{"compound": "RbKPb2Sb2", "space_group": "P3m1", "method": "PET-MAD-S 1.6 (machine-learned potential)", "G_Hill [GPa]": 12.52, "Young's modulus (Voigt–Reuss–Hill average) [GPa]": 31.14, "c11 [GPa]": 36.45, "c12 [GPa]": 12.56, "c13 [GPa]": 13.38, "c33 [GPa]": 31.10}
{"compound": "tetragonal Co4Fe5Ni", "space_group": "P4/m, no. 83", "method": "MACE-MPA-0 (machine-learned potential)", "G_Hill [GPa]": 92.73, "Young's modulus (Voigt–Reuss–Hill average) [GPa]": 240.8, "c11 [GPa]": 321.9, "c12 [GPa]": 108.2, "c13 [GPa]": 166.7, "c33 [GPa]": 266.8}
{"compound": "monoclinic Al5As2GaNP3", "space_group": "Pm, no. 6", "method": "GGA-PBEsol", "G_Hill [GPa]": 45.83, "Young's modulus (Voigt–Reuss–Hill average) [GPa]": 117.0, "VRH Poisson's ratio": 0.276, "estimated Vickers hardness (empirical correlation) [GPa]": 6.921, "speed of sound (longitudinal, polycrystalline) [km s⁻¹]": 6.676, "vt (polycrystal) [km s⁻¹]": 3.712}
{"compound": "monoclinic AgPtRu6", "space_group": "P2/m, no. 10", "system": "at the lattice parameters of CoAgRu6", "method": "MACE-MPA-0 (machine-learned potential)", "G_Hill [GPa]": 154.1, "Young's modulus (Voigt–Reuss–Hill average) [GPa]": 397.4, "VRH Poisson's ratio": 0.289, "speed of sound (longitudinal, polycrystalline) [km s⁻¹]": 6.215, "vt (polycrystal) [km s⁻¹]": 3.384, "Debye temperature (elastic) [K]": 466.0}
{"compound": "tetragonal Ir8Re", "space_group": "I4/mmm, no. 139", "method": "PET-OMat-S (machine-learned potential)", "G_Hill [GPa]": 208.5, "Young's modulus (Voigt–Reuss–Hill average) [GPa]": 517.3, "c11 [GPa]": 629.5, "c12 [GPa]": 137.7, "c13 [GPa]": 227.9, "c33 [GPa]": 547.8}
{"compound": "tetragonal CdHgS4Zn2", "space_group": "I-42m, no. 121", "method": "PET-MAD-S 1.6 (machine-learned potential)", "G_Hill [GPa]": 21.74, "Young's modulus (Voigt–Reuss–Hill average) [GPa]": 58.75, "c11 [GPa]": 81.13, "c12 [GPa]": 55.87, "c13 [GPa]": 58.12, "c33 [GPa]": 86.19}
{"compound": "triclinic B2CoFe", "space_group": "P1, no. 1", "method": "PET-OMat-S (machine-learned potential)", "G_Hill [GPa]": 130.9, "Young's modulus (Voigt–Reuss–Hill average) [GPa]": 339.5, "highest zone-center phonon frequency of the computed cell [cm^-1]": 702.8, "total energy with respect to the Amm2-ordered phase [meV/atom]": 4.696, "VRH Poisson's ratio": 0.296, "speed of sound (longitudinal, polycrystalline) [km s⁻¹]": 7.923}
{"compound": "trigonal Al2MgO6Sn", "space_group": "P-3m1, no. 164", "method": "SevenNet-0 (machine-learned potential)", "G_Hill [GPa]": 41.96, "Young's modulus (Voigt–Reuss–Hill average) [GPa]": 102.1, "c11 [GPa]": 246.7, "c12 [GPa]": 88.90, "c13 [GPa]": 14.20, "c33 [GPa]": 38.32}
{"compound": "SrAgPb", "space_group": "P-62m", "method": "PET-MAD-S 1.6 (machine-learned potential)", "remark": "doubtful: it relaxed to a cell whose proportions differ from the given one's by over 8%", "G_Hill [GPa]": 13.22, "Young's modulus (Voigt–Reuss–Hill average) [GPa]": 35.38, "c11 [GPa]": 50.99, "c12 [GPa]": 21.02, "c13 [GPa]": 35.10, "c33 [GPa]": 49.03}
{"compound": "YLuAu4O8", "space_group": "I-4", "method": "SevenNet-l3i5 (machine-learned potential)", "G_Hill [GPa]": 46.91, "Young's modulus (Voigt–Reuss–Hill average) [GPa]": 127.4, "c11 [GPa]": 218.3, "c12 [GPa]": 109.1, "c13 [GPa]": 114.4, "c33 [GPa]": 237.8}
{"compound": "Rh5Ni3", "space_group": "I-4m2", "method": "MACE-MPA-0 (machine-learned potential)", "G_Hill [GPa]": 107.6, "Young's modulus (Voigt–Reuss–Hill average) [GPa]": 280.4, "c11 [GPa]": 334.8, "c12 [GPa]": 190.7, "c13 [GPa]": 185.8, "c33 [GPa]": 346.9}
{"compound": "AsInS2", "space_group": "R3m", "method": "DFT-LDA", "remark": "doubtful: it relaxed to a cell whose proportions differ from the given one's by over 8%", "G_Hill [GPa]": 22.37, "Young's modulus (Voigt–Reuss–Hill average) [GPa]": 56.89, "c11 [GPa]": 77.57, "c12 [GPa]": 27.01, "c13 [GPa]": 25.77}
{"compound": "orthorhombic Al4CoCuRu2", "space_group": "Amm2, no. 38", "method": "PET-OMat-S (machine-learned potential)", "G_Hill [GPa]": 99.06, "Young's modulus (Voigt–Reuss–Hill average) [GPa]": 248.5, "VRH Poisson's ratio": 0.254, "speed of sound (longitudinal, polycrystalline) [km s⁻¹]": 6.601, "vt (polycrystal) [km s⁻¹]": 3.789, "Debye temperature (elastic) [K]": 532.8}
{"compound": "orthorhombic InNi4", "space_group": "Immm, no. 71", "method": "MACE-MPA-0 (machine-learned potential)", "remark": "doubtful: it relaxed to a cell whose proportions differ from the given one's by over 8%", "G_Hill [GPa]": 53.46, "Young's modulus (Voigt–Reuss–Hill average) [GPa]": 143.7, "VRH Poisson's ratio": 0.344, "speed of sound (longitudinal, polycrystalline) [km s⁻¹]": 4.962, "vt (polycrystal) [km s⁻¹]": 2.422, "Debye temperature (elastic) [K]": 346.8}
{"compound": "tetragonal ClPrSe", "space_group": "P4/nmm, no. 129", "method": "SevenNet-0 (machine-learned potential)", "G_Hill [GPa]": 20.99, "Young's modulus (Voigt–Reuss–Hill average) [GPa]": 56.60, "c11 [GPa]": 83.38, "c12 [GPa]": 50.42, "c13 [GPa]": 45.30, "c33 [GPa]": 114.6}
{"compound": "IrCo6Pt", "space_group": "P-6m2", "method": "GGA-PBEsol", "G_Hill [GPa]": 114.0, "Young's modulus (Voigt–Reuss–Hill average) [GPa]": 295.4, "c11 [GPa]": 385.1, "c12 [GPa]": 183.5, "c13 [GPa]": 143.8, "c33 [GPa]": 464.5}
{"compound": "monoclinic C2H12F6N6Ti", "space_group": "C2/m, no. 12", "method": "SevenNet-0+D3(BJ) (machine-learned potential)", "G_Hill [GPa]": 6.52, "Young's modulus (Voigt–Reuss–Hill average) [GPa]": 17.78, "VRH Poisson's ratio": 0.364}
{"compound": "hexagonal N2Zn3", "space_group": "P6_3/mmc, no. 194", "method": "GGA-PBEsol", "G_Hill [GPa]": 60.79, "Young's modulus (Voigt–Reuss–Hill average) [GPa]": 160.8, "c11 [GPa]": 246.4, "c12 [GPa]": 138.1, "c13 [GPa]": 87.58, "c33 [GPa]": 242.4}
{"compound": "cubic CaIn3", "space_group": "Pm-3m, no. 221", "method": "GGA-PBEsol", "G_Hill [GPa]": 23.91, "Young's modulus (Voigt–Reuss–Hill average) [GPa]": 60.70, "c11 [GPa]": 69.12, "c12 [GPa]": 31.32, "c44 [GPa]": 27.97, "VRH Poisson's ratio": 0.270}
{"compound": "hexagonal LiO2Ta", "space_group": "P6_3/mmc, no. 194", "method": "SevenNet-0+D3(BJ) (machine-learned potential)", "G_Hill [GPa]": 54.15, "Young's modulus (Voigt–Reuss–Hill average) [GPa]": 147.7, "c11 [GPa]": 317.3, "c12 [GPa]": 209.4, "c13 [GPa]": 91.53, "c33 [GPa]": 255.0}
{"compound": "trigonal Al2Cd2Se3Te2", "space_group": "P-3m1, no. 164", "method": "PET-OMAD-S+D3(BJ) (machine-learned potential)", "G_Hill [GPa]": 19.15, "Young's modulus (Voigt–Reuss–Hill average) [GPa]": 50.38, "c11 [GPa]": 78.86, "c12 [GPa]": 34.92, "c13 [GPa]": 27.19, "c33 [GPa]": 73.51}
{"compound": "orthorhombic Ni5Pd3", "space_group": "Cmmm, no. 65", "method": "EAM (force field)", "G_Hill [GPa]": 50.21, "Young's modulus (Voigt–Reuss–Hill average) [GPa]": 135.2, "VRH Poisson's ratio": 0.347, "speed of sound (longitudinal, polycrystalline) [km s⁻¹]": 4.608, "vt (polycrystal) [km s⁻¹]": 2.230, "Debye temperature (elastic) [K]": 320.7}
{"compound": "WNi8", "space_group": "I4/mmm", "method": "PET-OMat-S (machine-learned potential)", "G_Hill [GPa]": 92.80, "Young's modulus (Voigt–Reuss–Hill average) [GPa]": 243.3, "c11 [GPa]": 367.6, "c12 [GPa]": 96.37, "c13 [GPa]": 177.3, "c33 [GPa]": 289.5}
{"compound": "cubic B3N4Sc", "space_group": "P-43m, no. 215", "method": "GGA-PBEsol", "G_Hill [GPa]": 70.01, "Young's modulus (Voigt–Reuss–Hill average) [GPa]": 193.4, "c11 [GPa]": 400.9, "c12 [GPa]": 207.4, "c44 [GPa]": 56.24}
{"compound": "trigonal AgCu2Ni3", "space_group": "P3m1, no. 156", "method": "MACE-MPA-0 (machine-learned potential)", "G_Hill [GPa]": 60.85, "Young's modulus (Voigt–Reuss–Hill average) [GPa]": 160.7, "c11 [GPa]": 259.2, "c12 [GPa]": 117.5, "c13 [GPa]": 84.21, "c33 [GPa]": 255.2}
{"compound": "hexagonal Bi2Hf6Hg", "space_group": "P-62m, no. 189", "method": "SevenNet-l3i5 (machine-learned potential)", "remark": "doubtful: it relaxed to a cell whose proportions differ from the given one's by over 8%", "G_Hill [GPa]": 25.24, "Young's modulus (Voigt–Reuss–Hill average) [GPa]": 70.57, "c11 [GPa]": 140.8, "c12 [GPa]": 106.1, "c13 [GPa]": 102.2, "c33 [GPa]": 135.0}
{"compound": "monoclinic CoFe2Mn3", "space_group": "Cm, no. 8", "method": "MACE-MPA-0 (machine-learned potential)", "G_Hill [GPa]": 66.66, "Young's modulus (Voigt–Reuss–Hill average) [GPa]": 157.1, "VRH Poisson's ratio": 0.178, "speed of sound (longitudinal, polycrystalline) [km s⁻¹]": 4.569, "vt (polycrystal) [km s⁻¹]": 2.858, "Debye temperature (elastic) [K]": 416.7}
{"compound": "cubic GeHfIrMn", "space_group": "F-43m, no. 216", "method": "GGA-PBEsol", "G_Hill [GPa]": 78.03, "Young's modulus (Voigt–Reuss–Hill average) [GPa]": 209.8, "c11 [GPa]": 354.4, "c12 [GPa]": 160.1, "c44 [GPa]": 67.35}
{"compound": "tetragonal Al2MoRh3", "space_group": "P4/mmm, no. 123", "method": "MACE-MPA-0 (machine-learned potential)", "G_Hill [GPa]": 120.1, "Young's modulus (Voigt–Reuss–Hill average) [GPa]": 306.6, "c11 [GPa]": 407.4, "c12 [GPa]": 128.1, "c13 [GPa]": 167.0, "c33 [GPa]": 324.6}
{"compound": "orthorhombic BiSc5", "space_group": "Cmmm, no. 65", "method": "PET-MAD-S 1.6 (machine-learned potential)", "G_Hill [GPa]": 34.26, "Young's modulus (Voigt–Reuss–Hill average) [GPa]": 86.23, "VRH Poisson's ratio": 0.259, "speed of sound (longitudinal, polycrystalline) [km s⁻¹]": 4.610, "vt (polycrystal) [km s⁻¹]": 2.630, "Debye temperature (elastic) [K]": 300.7}
{"compound": "CuH", "space_group": "Fm-3m", "method": "DFT-LDA", "remark": "doubtful: the k-mesh, or the interpolation on it, may be too coarse", "G_Hill [GPa]": 38.12, "Young's modulus (Voigt–Reuss–Hill average) [GPa]": 106.5, "c11 [GPa]": 200.6, "c12 [GPa]": 159.7, "c44 [GPa]": 57.74}
{"compound": "cubic Cl6GaY", "space_group": "Fm-3m, no. 225", "method": "GGA-PBEsol", "G_Hill [GPa]": 20.57, "Young's modulus (Voigt–Reuss–Hill average) [GPa]": 53.48, "c11 [GPa]": 105.2, "c12 [GPa]": 14.31, "c44 [GPa]": 11.31}